DFT results

r²SCAN gives Ag$_4$TiGeSe$_2$Te$_4$ (space group Cm) a mean distance from the Ti site to its 4 nearest neighbours of 2.540 Å.
r²SCAN predicts that TaTiW$_2$Si$_4$C$_8$ (space group Cm) has a mean distance from the Ti site to its 4 nearest neighbours of 2.024 Å.
r²SCAN predicts that Ta2TiVC3 (space group Cm) has a mean distance from the Ti site to its 4 nearest neighbours of 2.116 Å.